Computed values

formula & symmetry & system & theory & remark & result \\
\hline
monoclinic In2Ga3As3Sb2 & Cm, No. 8 & (0 1 0) face, 4.2 Å slab & HSE06 hybrid DFT & - & calculated band gap Eg 1.87 eV \\
hexagonal vanadium molybdenum chromium nitride (VMo2CrN4) & P-6m2, No. 187 & - & HSE06 hybrid DFT & doubtful: it includes the strain energy of another functional's geometry & formation energy per atom -0.47 eV atom⁻¹ \\
hexagonal La3CSb & P6_3/mmc, No. 194 & - & DFT (PBEsol) & - & c33 105.2 GPa; c44 22.41 GPa; VRH Poisson's ratio 0.293; aggregate compressional wave velocity VP 3.492 km s⁻¹; S-wave velocity of the polycrystalline material 1.891 km s⁻¹; Debye temperature ΘD from the average sound velocity 212.4 K \\
monoclinic barium magnesium oxide (Ba2MgO3) & C2/c, No. 15 & (0 0 1) face, 18.7 Å slab & WC & - & IP 3.57 eV \\